Computed values

Mn₂Pd₉Zn [P4/mmm] was studied in r²SCAN, where its d ln M/d ln V equals 0.28 and its incompressibility K equals 164 GPa.

Within r²SCAN, YNiIn [P-62m] is found to have a mean atomic volume of 20.0 Å3/atom.

C₁₁H₉F₂NO₃ [P2₁] was studied in r²SCAN+rVV10, where its electron DOS mass m_de equals 11 mₑ, its conduction-band effective DOS at room temperature equals 8.6e+20 per cm³, its E_CB2 − E_CB1 equals 0.00 eV, its m_h equals 24 mₑ, its m_h* (DOS) equals 18 mₑ and its valence band effective density of states N_v at room temperature equals 2e+21 per cm³.

K2Y2NpS6 [C2/m] was studied in r²SCAN+rVV10, where its NN Np–S separation equals 2.70 angstrom, its NN Y–S separation equals 2.74 angstrom and its NN K–S separation equals 3.20 angstrom.

ScNbSn [P4/nmm] was studied in r²SCAN, where its formation energy equals -0.49 eV per atom.

Within r²SCAN+rVV10, C₂₂H₁₃IO₂ [P1̄] is found to have a mean atomic volume of 10.8 Å3/atom.

YScPTe [R3m] was studied in r²SCAN, where its electric field gradient V_zz at P equals 0.05 ×10²¹ V/m², its asymmetry parameter η of the P EFG tensor equals 0.00, its electric field gradient V_zz at Te equals 5.04 ×10²¹ V/m² and its asymmetry parameter η of the Te EFG tensor equals 0.00.

Within HSE06, MgInVO₄ [C2/m] is found to have a calculated E_gap of 2.99 eV.

Hf₄Ru₅Sn [P4/mmm] was studied in r²SCAN, where its DOS at E_F with SOC equals 0.13 per eV per atom.

Ca₄Zn₃Sn [R3̄m] was studied in r²SCAN, where its electronic density of states at the Fermi level N(E_F) equals 0.61 per eV per atom.

Within r²SCAN+rVV10, ThPoO [P4/nmm] is found to have a mean atomic volume of 24.9 Å3/atom.

CrNi₁₅Sn₄ [P4/mmm] was studied in r²SCAN, where its saturation magnetisation μ_0M_s equals 0.076 T and its spin polarization at the Fermi level equals 51 %.

Bi₂ZnCrO₆ [P1] was studied in r²SCAN+U, where its Curie transition temperature equals 16 K, its magnetic ordering temperature in the mean-field approximation equals 22 K, its paramagnetic Curie temperature θ_p equals 22 K, its magnon bandwidth equals 12 meV, its spin-wave stiffness equals 22 meV Å² and its exchange stiffness equals 0.14 pJ/m.

Ba2Mn2S5 [C2/m] was studied in r²SCAN, where its spacing between the uppermost valence band and the next one of like spin equals 0.05 eV.

Within r²SCAN shifted to the HSE06 gap, NaPtUS3 [Cmcm] is found to have a n(0) of 3.20, an ε_∞ of 10.2, a refractive index at a wavelength of 589 nm of 2.76, a double refraction at long wavelengths of 0.903, an optical anisotropy Δn (589 nm) of 0.092 and an E_onset (direct absorption, α = 1/μm) of 1.26 eV.

Within r²SCAN+rVV10, C8H12FeN2O4S [Pmc21] is found to have an AFM–PM transition temperature T_N of 5.4 K, a magnetic ordering temperature in the mean-field approximation of 9.5 K, a paramagnetic Curie temperature θ_p of -6.8 K, a magnon bandwidth of 1.4 meV, a maximum spin wave speed c_max of 0.68 km s⁻¹ and a minimum magnon velocity v_min of 0.24 km s⁻¹.

Within r²SCAN, Ta2Cu3Ge [P63/mmc] is found to have a spectral width of the hyperbolic regime of 0.00 eV and an average interband contribution to Im(ε) in the 800–2500 nm range of 40.

Cr₃RhP₄ [Pm] was studied in r²SCAN, where its d ln M/d ln V equals 1.62 and its incompressibility K equals 109 GPa.

Ca₃Cu₂Ge₄ [C2/m] was studied in r²SCAN, where its 11 component of the elastic stiffness tensor in Voigt notation equals 97.1 GPa, its 12 component of the elastic stiffness tensor in Voigt notation equals 39.0 GPa, its 13 component of the elastic stiffness tensor in Voigt notation equals 44.3 GPa, its 22 component of the elastic stiffness tensor in Voigt notation equals 142 GPa, its 23 component of the elastic stiffness tensor in Voigt notation equals 44.2 GPa and its 33 component of the elastic stiffness tensor in Voigt notation equals 110 GPa.

Within r²SCAN, Sc3AsS [Pnma] is found to have a mean atomic volume of 19.2 Å3/atom.

Within r²SCAN, Ca₃PdGa₃Ge₂ [P6̄2m] is found to have a NN Ga–Ge separation of 2.72 angstrom, a NN Pd–Ga separation of 2.72 angstrom and a NN Ca–Pd separation of 2.93 angstrom.

Within r²SCAN, AuZr₄N₃ [P6₃/mmc] is found to have an Au 5d PDOS per atom integrated over occupied states of 9.5, a gold 5d band centre (filled states only, Fermi level at zero) of -4.75 eV, a Zr 4d PDOS per atom integrated over occupied states of 2.6, a zirconium 4d band centre (filled states only, Fermi level at zero) of -3.51 eV, a N 2p PDOS per atom integrated over occupied states of 4.1 and a nitrogen 2p band centre (filled states only, Fermi level at zero) of -5.28 eV.

CsNi(CN)₂Br [I4/mmm] was studied in r²SCAN, where its m_h* (ab plane) equals 9.8 mₑ and its hole effective mass along [001] equals 0.58 mₑ.

Within r²SCAN, Y₂Pt₃CuGa₄ [P4̄m2] is found to have a mean atomic volume of 18.1 Å3/atom.

Sc4CoGa12 [Im-3m] was studied in r²SCAN, where its modulus of rigidity equals 57.6 GPa, its elastic modulus equals 144 GPa, its Poisson's ratio (μ) equals 0.25, its mass per unit volume equals 6.39 g/cc, its incompressibility K equals 96.0 GPa and its universal anisotropy index (5G_V/G_R + K_V/K_R − 6) equals 0.03.

Ca5CrN5 [C2/m] was studied in r²SCAN, where its mean atomic volume equals 18.0 Å3/atom.

Within r²SCAN, Zr₂ZnAl₃ [R3̄m] is found to have a Zr 4d partial density of states at the Fermi level per eV per Zr atom of 1.01, a Zn 3d partial density of states at the Fermi level per eV per Zn atom of 0.013 and an Al 3p partial density of states at the Fermi level per eV per Al atom of 0.081.

TbSb₃S₆ [P2₁/m] was studied in r²SCAN+rVV10, where its electron DOS mass m_de equals 1.1 mₑ, its conduction-band effective DOS at room temperature equals 2.9e+19 per cm³, its E_CB2 − E_CB1 equals 0.40 eV, its m_h equals 1.1 mₑ, its m_h* (DOS) equals 1.6 mₑ and its valence band effective density of states N_v at room temperature equals 5.2e+19 per cm³.

Within r²SCAN+U, CaCrO2Br [C2/m] is found to have a mean atomic volume of 16.9 Å3/atom.

Within r²SCAN+rVV10, PuHCl₅ [C2/c] is found to have an electron DOS mass m_de of 3.5 mₑ, a conduction-band effective DOS at room temperature of 1.6e+20 per cm³, an energy difference from the first conduction band to the next with the same spin of 0.00 eV, an energy of the opposite-spin conduction band minimum above the CBM of 1.28 eV, a m_h of 7.9 mₑ and a m_h* (DOS) of 4.0 mₑ.

Zr₂AsSe₆ [C2/m] was studied in r²SCAN+rVV10, where its maximum ρλ over the transport axes equals 86.1 ×10⁻¹⁶ Ω m².

In₃CrS₆ [R3] was studied in r²SCAN shifted to the HSE06 gap, where its calculated E_onset − E_g equals 0.17 eV, its E_onset (direct absorption, α = 10/μm) equals 2.80 eV, its linear absorption coefficient (direct transitions, 589 nm) equals 0.00 per μm and its theoretical maximum power conversion efficiency of a 0.5 μm thick solar cell from direct absorption equals 12.9 %.